PBEsol ΔSCF on r2SCAN+rVV10 geometries gives an F atom (in C5HF6O2; bonded to C; F-C 1.32 Å; one of 2 alike) of reacted hexafluoroacetylacetone (enol) (split into C5HF6O2 (on Hf and O) and H (on O)) on pristine (001) facet of m-HfO₂ (adsorbate coverage of 0.95 per nm²) (remark: its lab check passed, but had no case like this; the surface is metastable, as it has a lower form; other products may be lower) a core-level F 1s binding energy (from the vacuum level of the adsorbate-free surface, calibrated to one measured line) of 693.39 eV.
r²SCAN predicts that C_O+H near the a-SiO₂/a-InGaZnO₄ interface (model 2) (distance from interface 1 into the amorphous InGaZnO₄: 6.6 Å) (remark: one site in one model; a metastable level in HSE06; the glass itself may hold the carrier; includes a wider rearrangement of the stack; the same calculation in HSE06 missed its lab check) has a transition level above valence band of amorphous InGaZnO4 (+2/+1) of 1.29 eV.
LAK on r2SCAN geometries predicts that an O atom (bonded to 1 In and 3 Zn; 2.91 Å from the defect) at an O vacancy with one H 2.7 Å away (charge -1; as H on metal; the missing O was bonded to 4 Zn; the metals nearest to the vacant site are Zn at 1.6 Å, Zn at 1.7 Å, Zn at 1.7 Å, Zn at 2.8 Å and Zn at 3.1 Å) in a-InZnO (In:Zn = 1:5) (remark: such values missed their lab check; a learned potential made the glass; metals trap two of the electrons, and in HSE06 such forms are almost never as stable as charge +1) has a quadrupole coupling C_Q of ¹⁷O of 4.91 MHz.
HSE06 predicts that V_Ga near the SiO₂/GaN interface on the polar faces of GaN (depth 0.6 Å in GaN, interface 1 = Ga-polar (0001) GaN meeting SiO₂, 3 N + 1 O nearest neighbours) (remark: one site in one model) has a net spin moment (charge state -1) of 2 μB, a shortest distance across the vacancy, O-N (charge state -1) of 2.75 Å and a largest Hirshfeld spin of one atom, on N (charge state -1) of 0.76 μB.
PBEsol on HSE06 geometries predicts that the point defect Li(Al) in wurtzite AlN (charge 0, spin 1, about Cs symmetry, nucleus: N with 3 Al at 1.89 to 1.91 Å and 1 Li at 2.20 Å, with the most spin, mean of 2 alike) has an isotropic ¹⁴N hyperfine coupling a of 6.49 MHz, an axial ¹⁴N hyperfine coupling b (A∥ = a + 2b) of 12.5 MHz, a quadrupole coupling eQVzz/h of ¹⁴N of 3.80 MHz and a net spin on the atom (in its Voronoi cell) of 0.551 electrons.
r2SCAN+rVV10 predicts that antipolar orthorhombic ZrO₂ (Pbca) with 3.12 cat.% La, 3.12 cat.% Sc and charge-compensating oxygen vacancies (1.56% of O sites) (zero stress, one Zr₃₀LaScO₆₃ special quasirandom structure (SQS)) has a mean Bader charge of La of 2.12 e, a mean Bader charge of Zr of 2.69 e, a mean Bader charge of Sc of 2.14 e and a mean Bader charge of O of -1.35 e.
r2SCAN + T-matrix predicts that the point defect Fᵢ in diamond cubic Si (charge state -1) (remark: not checked against measurements) has a lowest resonant phonon-scattering frequency (sharp or broad, from the scattering phase shifts) of 2.9 THz.
binary-encounter-Bethe (BEB) theory on G0W0 levels//ωB97X-D3(BJ) gives gaseous HfF4(thf) (name: tetrafluoro(tetrahydrofuran)hafnium) (remark: not checked against measurements) a total electron-impact ionization cross section at 100 eV of 19.8 Å², a total electron-impact ionization cross section at 200 eV of 17.2 Å², a total electron-impact ionization cross section at 500 eV of 10.8 Å² and a total electron-impact ionization cross section at 1000 eV of 6.75 Å².
r2SCAN+rVV10//rev-vdW-DF2 predicts that Al(dmap)I2 adsorbed on Al-terminated Ni2Al3(10-11) (dmap: 1-dimethylamino-2-propoxide) (remark: the same calculation in rev-vdW-DF2 missed its lab check; some starts fell apart, so it may be short-lived) has an adsorption energy (negative if bound) of -2.10 eV and a formation energy (against Al(s), CH4(g), H2O(g), NH3(g), HI(g) and H2(g)) of -0.98 eV.
r2SCAN+rVV10 predicts that a metal-ferroelectric-metal stack of (001)-oriented Pca2_1 HfO₂ and Si-terminated MoSi₂(001) at zero bias (8 cation planes thick, tetragonal MoSi2 strained to fit the film, abrupt single-domain model, polarization counted from cubic fluorite, polarized from bottom to top, with one O moved from the film's outermost layer into the electrode at the bottom interface, one per 52 Å², neutral cell, planes counted from the interface that the polarization points away from) (remark: not checked against measurements) has a defect-induced band shift relative to the Fermi level in cation plane 1 of -0.25 eV, a defect-induced band shift relative to the Fermi level in cation plane 2 of -0.28 eV, a defect-induced band shift relative to the Fermi level in cation plane 3 of -0.21 eV, a defect-induced band shift relative to the Fermi level in cation plane 4 of -0.16 eV, a defect-induced band shift relative to the Fermi level in cation plane 5 of -0.10 eV and a defect-induced band shift relative to the Fermi level in cation plane 6 of -0.06 eV.
r2SCAN+rVV10 gives the band of the antisymmetric Si-O stretch of OH bonded to Si (mixed with the bend of OH bonded to Si; one mode per cell) at the reacting site before the step O-H* + SiMe3Cl → O-SiMe3* + HCl on SiO₂ (amorphous, surface OH: 4.1 nm⁻²) (computational cell 1.5 nm² in area) (remark: such values missed their lab check in r2SCAN+rVV10; one small patch, and a learned potential made the glass) a harmonic wavenumber of 1026 cm-1 and a harmonic wavenumber with D in place of H of 1006 cm-1.
r2SCAN+rVV10 gives a surface Cu atom (bonded to 9 Cu, and to Zn of the adsorbate; level with the adsorbate-free surface's top heavy atom; one of 3 alike) beside the adsorbed product of the step ZnEt* → Zn* + Et* (earlier: ZnEt2 dissociates at its bond to Et) on clean (111) surface of copper (adsorbate coverage of 1.14 per nm²) (remark: the product may have lower forms) a shortest bond length Cu-Cu of 2.48 Å, a longest bond length Cu-Cu of 2.57 Å and a bond length Cu-Zn (to the adsorbate) of 2.43 Å.
r²SCAN gives Ru-site In in amorphous Ru₅₀Ti₅₀ (site average) (remark: a learned potential made the glass) a Bader charge of In of -0.39 e, a Bader volume of In of 19.4 Å³, a magnetic moment of In of 0 μB and a distance from In to its nearest atom of 2.65 Å.
HSE06 on r2SCAN geometries gives an O atom (bonded to 2 Ga and 1 Zn; 3.99 Å from the defect) at interstitial H (charge -1; as H on metal; nearest metals Zn at 1.6 Å, Zn at 1.8 Å, Ga at 3.2 Å, Ga at 3.4 Å and Zn at 3.5 Å) in amorphous Ga-Zn oxide (Ga:Zn = 1:2) (remark: such values missed their lab check; a learned potential made the glass; usually not the lowest form at this charge; includes a lasting rearrangement of the glass) a quadrupole coupling C_Q of ¹⁷O of 6.46 MHz.
r2SCAN+rVV10 gives a gain peak (mostly the bend of OH bonded to two Al and Ti; the higher in wavenumber of 2 such) in the infrared difference spectrum (after less before, reacting groups only, field normal to the surface, 20 cm-1 line width) of the step O-SiMe3* + TiCl4 → O-TiCl3* + SiMe3Cl (earlier: SiMe3(NMe2) binds at O-H and loses NMe2 as HNMe2) on hydroxylated α-Al₂O₃(0001) (15.3 bridging OH/nm²) (computational cell 1.4 nm² in area) (remark: not checked against measurements; the product may have lower forms) an infrared intensity gained (per cell, as that of one line of the same height) of 4.1 km/mol.
CCSD(T)//ωB97X-D3(BJ) predicts that the gas-phase dipolar dissociation e⁻ + In(SiCl₃)Cl₂ → InCl₂⁻ + SiCl₃⁺ + e⁻ (remark: not checked against measurements) has a thermochemical threshold energy at 0 K of 7.03 eV.
HSE06 gives an In vacancy near the interface of pseudomorphic In0.5Ga0.5As on InP(001) (2.2 Å into the In0.5Ga0.5As from interface 1, at a site bonded to 4 As) (remark: one site in one model; the defect moves or rebonds away from this site; this method missed its lab check) an isotropic In-115 hyperfine coupling of the atom with the most spin (charge state +2) of 733.2 MHz.
rev-vdW-DF2 predicts that *Al(CH₃)₃Cl → *Al(CH₃)₂Cl + *CH₃ on the Al-terminated (100) facet of NiAl (remark: this method missed its lab check; a bond is so stretched that an adsorbate may be little more than its pieces) has an activation barrier from the adsorbed reactant of 0.06 eV.
r2SCAN+rVV10 on r2SCAN geometries predicts that the recoil ejection of WH from the surface of initially bare W(110), then modified (added H: 4.7 per nm²) (kick along the outward normal to the group WH as a whole with ligands that it shared with its neighbours, which has 10 W-W, 1 W-H and 2 H-W bonds to the surface and whose W lies 1.11 Å below the highest atom, 0.85 nm² cell at 0 K) (remark: the same calculation in r2SCAN missed its lab check on differences between elements' cohesive energies) has a frozen-atom removal energy (to take neutral WH far away with every atom frozen) of 11.19 eV.
PBEsol + Kubo-Greenwood gives random substitution of titanium by hafnium in TiSi₂ (Fddd, orthorhombic) (concentration 19% on the titanium sublattice, 6.2 per 100 sites overall, frozen ions, orientationally averaged) (remark: over 15% unsure, as the sampled cells differ; the extrapolation to zero broadening is over 20% unsure; unreliable and perhaps mostly an artifact, as the method gives even the perfect crystal a sizable resistivity) a residual resistivity of 3.6 μΩ cm and a residual resistivity per defect concentration of 0.58 μΩ cm per % of sites.
r²SCAN gives an O atom (bonded to 3 Ga; 2.81 Å from the defect) at interstitial H (charge -1; as H on metal; nearest metals Ga at 1.5 Å, In at 2.2 Å, Ga at 2.7 Å, Ga at 3.1 Å and Ga at 3.2 Å) in a-InGaO (In:Ga = 1:5) (remark: not checked against measurements; a learned potential made the glass; usually not the lowest form at this charge; without the cell's charged background, about 0.2 eV higher per unit of positive charge; with the core hole its sign may differ) an initial-state O 1s binding-energy shift (relative to its element's mean in the defect-free film) of 0.22 eV and an initial-state O 1s binding-energy shift (relative to the same atom without the defect) of -0.09 eV.
r2SCAN+rVV10 predicts that a parallel bilayer of GaSe-type AlS on PtS2 in AbC AbbA stacking (sites lettered from the bottom, anions in capitals, strained to a common lattice) (remark: not checked against measurements) has a valence band maximum relative to the vacuum above (at 0.27 of the way from Γ to K) of -6.123 eV, a share of the valence band maximum on layer 1 from the bottom of 58 %, a share of the valence band maximum on layer 2 from the bottom of 42 %, a conduction band minimum relative to the vacuum above (at 0.46 of the way from Γ to M) of -4.408 eV, a share of the conduction band minimum on layer 1 from the bottom of 98 % and a share of the conduction band minimum on layer 2 from the bottom of 2 %.
r2SCAN ΔSCF predicts that a Zn atom (neighbours O at 1.92, 1.97, 2.20 and 2.48 Å; H at 1.66 Å; nearest metal Zn at 2.75 Å; 1.66 Å from the defect) at an O vacancy holding one H (charge +1; as H on metal; the missing O was bonded to 5 Zn; nearest metals Zn at 1.9 Å, Zn at 2.0 Å, Zn at 2.1 Å, Zn at 2.4 Å and Zn at 2.5 Å) in a-InZnO (In:Zn = 1:2) (remark: not checked against measurements; a learned potential made the glass; without the cell's charged background, about 0.2 eV higher per unit of positive charge) has a core-level Zn 2p binding-energy shift (relative to its element's mean in the defect-free film) of 0.26 eV.
ωB97M-V//ωB97X-D3(BJ) predicts that an intermediate of the gas-phase ligand exchange Mo((CH3)3CN)2(N(CH3)2)2 + AlH(CH3)2 → MoH((CH3)3CN)2(N(CH3)2) + Al(N(CH3)2)(CH3)2 (S = 0, new bonds formed and old bonds not yet broken) (remark: not checked against measurements) has an enthalpy at 298 K relative to the separated reactants of -140.9 kJ/mol.